{"compound": "MgNi6P4 (magnesium nickel phosphide)", "space_group": "P-6m2, No. 187", "method": "r2SCAN meta-GGA", "reflectivity at 450 nm [%]": 40, "reflectivity at 550 nm [%]": 45, "reflectivity at 633 nm [%]": 47, "reflectivity at 650 nm [%]": 49}